Computed values

LiBTeO5 (P21/c) by DD-r²SCANH with spin-orbit coupling => calculated electronic band gap 5.73 eV
MnIn2I4 (I-42m), (111) surface by r²SCAN+U+rVV10 => surface energy per unit area 0.15 J/m^2
ZnZrN2 (R-3m) by hybrid DFT (HSE06) => calculated electronic band gap 2.37 eV
Ni2Sn (P63/mmc) by DFT (PBEsol) => shear modulus of elasticity 43 GPa, elastic modulus (E) 120 GPa